Simulation summary

| Formula | Space group | Functional | Result |
|---|---|---|---|
| Al5AuRu4 | P4/mmm, No. 123 | r²SCAN | main component Vzz of the EFG tensor at Au -22.2 ×10²¹ V/m²; η of the EFG at Au 0.00; Au quadrupolar coupling constant CQ (absolute value) 293 MHz; position of the highest-frequency peak in the gold NQR spectrum 147 MHz |
| AgNiAuF6 | P-31c | r2SCAN+U | main component Vzz of the EFG tensor at Ni -0.03 ×10²¹ V/m²; Ni quadrupolar coupling constant CQ (absolute value) 0.118 MHz; position of the highest-frequency peak in the nickel NQR spectrum 0.059 MHz |
| Ba3Ir2O9 | R-3c | r²SCAN | main component Vzz of the EFG tensor at Ir -0.68 ×10²¹ V/m²; η of the EFG at Ir 0.00 |
| HgB4O6F2 | P-1 | r²SCAN | main component Vzz of the EFG tensor at Hg -34.9 ×10²¹ V/m²; η of the EFG at Hg 0.42; Hg quadrupolar coupling constant CQ (absolute value) 327 MHz; position of the highest-frequency peak in the mercury NQR spectrum 168 MHz |
| BIn2Pt2Rh4 | I4/mmm, No. 139 | r²SCAN | main component Vzz of the EFG tensor at B 0.19 ×10²¹ V/m² |
| Au2GaMg | P6_3/mmc, No. 194 | r²SCAN | main component Vzz of the EFG tensor at Au -10.4 ×10²¹ V/m²; η of the EFG at Au 0.00 |
| LaIrSn3 | I4mm | r²SCAN | main component Vzz of the EFG tensor at La 0.01 ×10²¹ V/m²; main component Vzz of the EFG tensor at Ir -8.59 ×10²¹ V/m²; η of the EFG at Ir 0.00; Ir quadrupolar coupling constant CQ (absolute value) 170 MHz; position of the highest-frequency peak in the iridium NQR spectrum 84.8 MHz |
| Al6AuBa | P4/mmm, No. 123 | r²SCAN | main component Vzz of the EFG tensor at Au 6.06 ×10²¹ V/m²; η of the EFG at Au 0.00; Au quadrupolar coupling constant CQ (absolute value) 80.1 MHz; position of the highest-frequency peak in the gold NQR spectrum 40.1 MHz |